Computed values

1. LaPdSi (I41md), (110) surface, 12.0 Å film: vdW-DF2 (remark: doubtful: it includes the strain energy of another functional's geometry) γ_surf 1.01 J/m²
2. (110)-oriented AlSiY surface (I4_1md, tetragonal), 7.2 Å film: DFT-r2SCAN γ_surf 1.20 J/m²
3. Ba2Rh (P-3m1), (11-20) surface, 11.1 Å film: DFT-HSE06 (remark: doubtful: it includes the strain energy of another functional's geometry) γ_surf 0.28 J/m²
4. Cd4MnS4Se (I-4), (100) surface, 9.2 Å film: MACE-MPA-0 (machine-learned potential) γ_surf 0.55 J/m²
5. TaCrGaC (P-3m1), (11-20) surface, 4.5 Å film: PET-OMat-S (machine-learned potential) γ_surf 2.36 J/m²
6. (100)-oriented La2P3Pd4 surface (I-4m2, tetragonal), 8.3 Å film: DFT-HSE06 (remark: doubtful: it includes the strain energy of another functional's geometry) γ_surf 1.35 J/m²
7. Ba2SeH2 (P-3m1), (10-11) surface, 13.9 Å film: DFT-PBEsol γ_surf 0.68 J/m²
8. (11-20)-oriented SbTeY2 surface (R-3m, rhombohedral), 8.6 Å film: DFT-PBEsol γ_surf 0.99 J/m²
9. (110)-oriented IrMgNiSc surface (F-43m, cubic), 8.8 Å film: vdW-DF3-opt2 (remark: doubtful: it includes the strain energy of another functional's geometry) γ_surf 1.71 J/m²
10. (100)-oriented Co2Ge surface (Pnma, orthorhombic), 9.9 Å film: DFT-r2SCAN γ_surf 1.44 J/m²
11. (110)-oriented AsMgPt surface (F-43m, cubic), 8.6 Å film: DFT-r2SCAN γ_surf 0.92 J/m²
12. Na3Ba3AsSb2 (P-62m), (10-10) surface, 21.6 Å film: DFT-HSE06 γ_surf 0.59 J/m²
13. Ca2CoTeO6 (P21/c), (010) surface, 8.4 Å film: rMS-RPBEl (remark: doubtful: it includes the strain energy of another functional's geometry) γ_surf 0.90 J/m²
14. (111)-oriented CoCu2 surface (Fm-3m, cubic), 12.5 Å film: MACE-MPA-0 (machine-learned potential) γ_surf 0.85 J/m²
15. (101)-oriented La4PdRh surface (P4/mcc, tetragonal), 9.5 Å film: HSEsol (remark: doubtful: it includes the strain energy of another functional's geometry) γ_surf 0.79 J/m²
16. (11-20)-oriented BGa3N3P surface (P3m1, trigonal), 7.9 Å film: vdW-DF2 (remark: doubtful: it includes the strain energy of another functional's geometry) γ_surf 1.28 J/m²
17. (11-20)-oriented Ca2LaN2 surface (R-3m, rhombohedral), 3.7 Å film: HISS (remark: doubtful: it includes the strain energy of another functional's geometry) γ_surf 0.62 J/m²
18. (10-10)-oriented GaZr2 surface (P6_3/mmc, hexagonal), 8.3 Å film: PET-OMat-S (machine-learned potential) γ_surf 1.75 J/m²
19. (100)-oriented Li2MgO4Ti surface (I-4m2, tetragonal), 4.0 Å film: DFT-HSE06 γ_surf 0.61 J/m²
20. La3BiSe2 (P-3m1), (10-10) surface, 3.8 Å film: DFT-PBEsol γ_surf 1.01 J/m²
21. K2HOBr (P21/m), (010) surface, 8.4 Å film: DFT-r2SCAN γ_surf 0.28 J/m²
22. beta-SrCN2 (R-3m), (11-20) surface, 7.9 Å film: SG4 (remark: doubtful: it includes the strain energy of another functional's geometry) γ_surf 0.54 J/m²
23. YbVO4 (I41/amd), (100) surface, 7.0 Å film: DFT-PBEsol γ_surf 0.59 J/m²
24. (10-11)-oriented GaGeSb surface (R-3m, rhombohedral), 14.5 Å film: DFT-r2SCAN γ_surf 0.68 J/m²